When the reaction B-O + HCl → B-Cl + H-O of one molecule with one B-O bond in B- and P-doped silica glass with B:P:Si = 3:2:14 (simulated as Si28B6P4O75) (at one 1.35 Å bond picked for a low product, with the attacked B bonded to 3 O, and the leaving O to 1 B and 1 Si at an angle of 134° to the bond, with the molecule beside it, before it reacts) is calculated with r2SCAN+rVV10 (remark: the glass is a bond-switching model), the Bader charge of the attacked B is 2.44 e, the Bader charge of the leaving O is -1.62 e, the Bader charge of the molecule's Cl is -0.37 e and the Bader charge of the transferred H is 0.37 e. We ran ωB97M-V/C-PCM//B3LYP-D4 on the aqueous reaction HF + H7F2N3Si3 (SMILES F[Si]1(F)N[SiH2]N[SiH2]N1) → SiF3(NHSiH2NHSiH2NH2) (un-ionized molecules at 1 M in pure water, without explicit solvation) (remark: checked against only a few measurements) and found that its Gibbs energy of reaction at 25 °C is -42.2 kJ/mol. We ran HSE06-D3(BJ) on r2SCAN+rVV10 geometries on an antiparallel bilayer of PtS2 on H-MoTe2 in AbA CbA stacking (sites lettered from the bottom, anions in capitals, strained to a common lattice) (remark: not checked against measurements; sensitive to the layer spacing, which this method didn't relax) and found that its energy relative to AbA BaC stacking is 3.76 meV per unit cell. We ran GGA-PBEsol on the solute Mn on the (110) surface of Mo (Im-3m) (unreconstructed, with the step along [1-11], on the vicinal (5 4 -1) surface with terraces 11.5 Å wide, one Mn per 8.1 Å of step, with Mn as an adatom on the terrace) and found that its magnetic moment of Mn is 3.5 μB. We ran B2GP-PLYP-D3(BJ)//ωB97X-D3(BJ) on the gas-phase ion-pair formation e⁻ + LaCl2(OiPr) → LaCl(OiPr)⁺ + Cl⁻ + e⁻ (remark: not checked against measurements) and found that its thermochemical threshold energy at 0 K is 6.97 eV. We ran PBEsol at r2SCAN's lattice on Au on Si's site next to interstitial H in diamond cubic Si (Fd-3m) (charge -2, C3v symmetry) and found that its bond length H-Au (at the defect, 64-site cell, one k-point) is 1.644 Å. When a rutile TiO2 supercell (8 formula units) with 1 Al and 1 Ta substituting for Ti atoms (lowest-energy arrangement considered, -2% biaxial epitaxial strain, (001) film, space group Cm, No. 8) is calculated with DFT-LDA (remark: not checked against measurements), the calculated band gap is 2.0 eV. We ran r2SCAN+rVV10 on Ag at the Cu(111)/bilayer graphene coincidence interface (solute coverage of one atom per 0.66 nm², surface unit cells matched 12:13, relative rotation 16.1°, -1.5% and -1.5% strain on graphene) (remark: not checked against measurements; an idealized interface, with no sites tried inside the graphene) and found that its free-surface segregation energy from a substitutional site in bulk Cu (negative if bound) (solute on the Cu fracture surface) is -0.57 eV.